Computed values

Q: What does mBEEF give for a (100)-oriented film of W₃MoC₄ (thickness ≈ 7 Å, indexed as {11-20} in the underlying hexagonal cell) (remark: doubtful)?
A: The average DOS within approximately ±0.2 eV of the Fermi level is 0.326 states/eV per atom.

Q: What does PET-OMAD-S (machine-learned potential) give for Sc6Sn2Si (P-62m)?
A: The C44 is 55.71 GPa, the Poisson's ratio from the Hill-averaged bulk and shear moduli is 0.285, the polycrystalline longitudinal sound velocity is 5.182 km s⁻¹, the vt (polycrystal) is 2.843 km s⁻¹ and the Debye temperature from elastic constants is 338.1 K.

Q: What does r2SCAN+D4+SOC give for Si substituting for P (3-fold site) in CsCdInP2 (C2/m) (1 in 12)?
A: The substitution energy is 2.05 eV.

Task: estimate the r2SCAN meta-GGA result for Cl substituting for S (site 1 of 3) in Y3CuSiS7 (P63) (1 in 28).
Answer: cell length a 9.980 Å, c-axis lattice parameter 5.622 Å, mean shortest interatomic distance from the doping site 2.141 Å and atomic volume change ΔΩ/Ω0 0.449 %

Task: estimate the DD-RSH-CAM result for a neutral interstitial H atom (Hᵢ) in monoclinic AgVF₆ (C2/m) (32-site supercell).
Answer: calculated gap between the highest occupied and lowest unoccupied levels 3.262 eV, M_tot per cell 1 Bohr magnetons and largest single-site spin moment (m_max) 0.825 Bohr magnetons

Q: What does HSE06 hybrid DFT give for Pd2P (Fm-3m) (remark: doubtful: it includes the strain energy of another functional's geometry)?
A: The formation energy is -0.52 eV atom⁻¹.

Q: What does PBEsol+DMFT give for a cubic Co₆BSn₂(111) slab (Fm-3m) (8.6 Å thick film)?
A: The maximum dynamically screened moment of a d shell in the paramagnetic state is 0.740 Bohr magnetons, the instantaneous d-shell moment (maximum over sites) is 1.546 Bohr magnetons and the quasiparticle mass renormalisation is 2.081.

Q: What does HSE06+D3 give for a 2D sheet of rhombohedral In₂S₂Se (R-3m) (1L nanosheet)?
A: The calculated lowest direct band-gap energy E_dir is 1.688 eV and the hole effective mass (harmonic mean over directions) is 0.588 mₑ.

Task: estimate the DFT (PBEsol) result for Si substituting for Al in RuCu3Al8 (Pm-3m) (1 in 32).
Answer: substitution energy 0.00 eV

Task: estimate the r2SCAN meta-GGA result for LaNiAu2 (Cmcm).
Answer: average DOS within approximately ±0.2 eV of the Fermi level 0.504 states/eV per atom

Q: What does r2SCAN+SOC give for TaW8Mo3 (C2/m)?
A: The average DOS within approximately ±0.4 eV of the Fermi level is 0.423 states/eV per atom.

Task: estimate the MS0 result for W substituting for Mo (next to 2 Mo, 5 Se and 1 Te) in Mo2Se3Te (Pm) (1 in 8) (remark: doubtful: it includes the strain energy of another functional's geometry).
Answer: substitution energy 0.37 eV

Task: estimate the DFT-LDA result for a tetragonal Zr₄TiIn₃(100) slab (I4/mmm) (6.5 Å thick film).
Answer: WF 4.06 eV

Q: What does LMBJ give for a neutral Ge monovacancy (V_{Ge}) in monoclinic Mg₂GeSiO₆ (P2₁/c) (40-site supercell)?
A: The M_tot per cell is 4 Bohr magnetons and the largest single-site spin moment (m_max) is 0.751 Bohr magnetons.

Task: estimate the DFT-LDA result for an Ir-for-Sr substitution (Ir_{Sr}) (10-fold site) in palmierite-type Sr₃V₂O₈ (substitution level 1/6).
Answer: M_tot per cell 3 Bohr magnetons

Task: estimate the DFT (PBEsol) result for an In-for-Si substitution (In_{Si}) in cubic Ni₇Si (Fm-3m) (substitution level 1/4).
Answer: cell length a 6.983 Å, doped-site bond distance d_avg, averaged over the 12 nearest neighbours 2.564 Å and atomic volume change ΔΩ/Ω0 2.592 %